Calculated properties

## α-quartz silicon dioxide [P3221], substitutional platinum on the silicon site, charge 0, spin 1, about C2 symmetry, nucleus: O with 2 Si at 1.60 to 1.61 Å, 3.99 Å from the atom with the most spin, mean of 2 alike
DD-PBE0 on HSE06 geometries results
isotropic hyperfine interaction with the oxygen-17 nucleus: -1.23 MHz
oxygen-17 anisotropic hyperfine constant b, defined by A∥ = a + 2b: -0.82 MHz
¹⁷O NQCC: -5.29 MHz
N↑ − N↓ in the atom's Voronoi cell: 0.007 electrons

## amorphous Si3N4 with 4.3 NH2 and 4.3 NH per nm², carrying the product of N-H* + Mo(NtBu)2(NMe2)2 → N-Mo(NtBu)2(NMe2)* + HNMe2, reaction Mo(NtBu)2(NMe2)* + H2 → MoH(NtBu)(NHtBu)(NMe2)*, 2.33 nm² cell, gas at 10 Pa
transition-state theory on r²SCAN+rVV10 results
remark: not checked against measurements; its edge-sharing tetrahedra may be unusually reactive; one patch of a glass that a learned potential made; the slab has a lower form; with estimated vibrations
log10 of the prefactor of the reaction from the adsorbed state in s⁻¹ at 250 °C: 10.4
log k (base 10, k in s⁻¹) for the surface reaction from the adsorbed state at 250 °C: -1.0

## AlMe2Cl adsorbed on bare α-Al2O3(1-102), coverage 0.82 per nm², intact
HSE06-D3//r²SCAN+rVV10 results
remark: not checked against measurements; counts from the monomer, though the vapour can be largely dimers
adsorption energy (negative if bound): -3.26 eV

## dissociation of aqueous [Ni(SO4)(H2O)5] into H⁺ and [Ni(SO4)(OH)(H2O)4]⁻, ligand, in any protonation state: sulfate
r²SCAN-D4/SMD//B3LYP-D4 with 12 explicit outer waters results
remark: the same calculation in ωB97M-V/SMD missed its lab check; the method's mean absolute error on like measurements is 2.6 log units
−log Ka at 25 °C: 7.9

## Si3Ge (P-4m2) doped with antimony to 7.5×10²⁰ cm⁻³ (2.08% of the silicon sites), ordered alloy, periodic array of neutral dopants, site beside 2 Si and 2 Ge, at the undoped r2SCAN lattice, site symmetry mm2, no spin-orbit coupling
LAK on r²SCAN geometries results
remark: not checked against measurements; another form is close in energy, and other methods may prefer it
rms electron–impurity matrix element times supercell volume at momentum transfer 0.57 Å⁻¹, 0.21 eV from the band edge: 6 eV Å³

## Hf on Mo's site beside a vacancy of Se in free-standing monolayer 2H-MoSe2
HSE results
remark: the spin is unsure; may be a broken-symmetry spin state; such sites, shapes and spins missed their lab check
N_↑ − N_↓ (q = +1): 1 μ_B

## GaAs (110) surface, otherwise clean, reaction CH3* + H* → CH4(g) (recombinative desorption) at two bonded surface atoms (Ga-CH3 and As-H), periodic surface cell, 1.35 nm²
r²SCAN+rVV10 results
remark: not checked against measurements
net reaction energy to the desorbed, separated products: -0.15 eV
surface reaction energy excluding product desorption: -0.33 eV
energy of desorption of the gaseous product: 0.18 eV

## a single Ir adatom on Ir(111) with Cu in a quarter of its top layer
transition-state theory on RPBE with r²SCAN+rVV10's prefactor results
remark: not checked against measurements; the added element's arrangement is assumed; the prefactor is assumed, and may be tenfold off
surface exchange rate per path for the adatom at 25 °C: 3e-08 s⁻¹
surface exchange rate per path for the adatom at 100 °C: 0.00031 s⁻¹
surface exchange rate per path for the adatom at 250 °C: 12 s⁻¹
surface exchange rate per path for the adatom at 400 °C: 4100 s⁻¹

## (2×1)-reconstructed Si(100) carrying one H on every dimer atom, etch step (*Si)2SiF2 + H2O(g) → (*Si)SiF2(OH) + *SiH (H2O breaking the Si-Si back bond; once the site has reacted with 1 HF), 1.18 nm^2 surface supercell
ωB97M-V//r²SCAN+rVV10 results
remark: not checked against measurements
ΔE_ads before reaction (negative if bound): -0.27 eV
E(product) − E(separated reactants): -0.94 eV

## Mo(110) surface covered by half a monolayer of oxygen on triply coordinated sites in a (2×1) pattern, tricarbonyl(2,3-dimethylbutadiene)ruthenium adsorbed, simulation cell cross-section 1.12 nm²
transition-state theory on optB88-vdW//r²SCAN+rVV10 results
remark: not checked against measurements; includes a rearrangement of the surface
molecular desorption activation energy from the local Arrhenius slope at 250 °C: 1.92 eV
log10 of the molecular desorption rate constant in s⁻¹ at 150 °C: -1.7
log10 of the molecular desorption rate constant in s⁻¹ at 250 °C: 2.7
log10 of the molecular desorption rate constant in s⁻¹ at 350 °C: 5.7
log10 of the molecular desorption rate constant in s⁻¹ at 450 °C: 7.8

## reaction Mo(N(CH3)2)2* + H* → Mo(N(CH3)2)* + HN(CH3)2* on Si-terminated hexagonal MoSi2(10-11)
rev-vdW-DF2 results
remark: a lower path, on which other bonds change too, may exist
dTS(Mo-N), breaking bond: 3.74 Å
r(N···H) of the newly forming bond in the transition structure: 1.61 Å
modulus of the imaginary harmonic frequency of the transition structure on a rigid slab: 1180 cm⁻¹
net charge on the adsorbate at the saddle point (Bader partitioning): -0.36 e
ZPVE correction to the forward barrier height: -0.11 eV

## 4H-silicon carbide, boron-oxygen pair (B_Si–O_C), lowest formation energy configuration for each q
DD-r²SCAN results
remark: not checked against measurements
minimum principal component of the elastic dipole tensor, charge state +1, Fermi level at the valence band maximum (positive for expansion): -18.5 eV
middle eigenvalue of the elastic dipole tensor, charge state +1, EF at the valence band maximum (positive for lattice expansion): -13.1 eV
highest elastic dipole principal value for the defect with charge +1, Fermi level at the top of the valence band (expansion positive): 3.0 eV